one-shot HSE06 on r2SCAN+rVV10 orbitals and geometries gives an unsupported 6-cation-layer ZrO$_2$ (100) slab cleaved from the monoclinic P21/c phase (28 Å² surface cell, 3 H$_2$O added to each of the top and bottom faces) (remark: not checked against measurements; some molecules are loosely bound and turn easily; sensitive to the arrangement of H; the k-mesh can miss a band edge) a mean electron affinity χ of the two faces, referenced to the bulk conduction band minimum of 1.96 eV.

HSE06 on r2SCAN+rVV10 geometries predicts that a free-standing (010) film of 6 cation layers cut from monoclinic (P21/c) Hf0.5Zr0.5O2 (Hf and Zr in alternate planes, with 1 HCl taken up on each face per 27 Å² cell) (remark: not checked against measurements; sensitive to the arrangement of H; the k-mesh can miss a band edge) has an electron affinity (EA) from the bulk conduction band minimum, higher-vacuum-level face of 3.76 eV and a bulk-referenced electron affinity (lower-vacuum-level side) of 3.71 eV.

r2SCAN+rVV10 gives a free-standing (100) film of 6 cation layers cut from monoclinic (P21/c) HfO2 (with 1 × (O replaced by 2 Cl) on each face per 27 Å² cell) (remark: not checked against measurements; the k-mesh can miss a band edge) a mean electron affinity χ of the two faces, referenced to the bulk conduction band minimum of 4.06 eV.

one-shot HSE06 on r2SCAN+rVV10 orbitals and geometries predicts that a free-standing (001) film of 9 cation layers cut from rutile (P42/mnm) TiO2 (bare) (remark: not checked against measurements; one-shot gaps come out too wide in this compound; the k-mesh can miss a band edge) has a mean electron affinity χ of the two faces, referenced to the bulk conduction band minimum of 2.74 eV.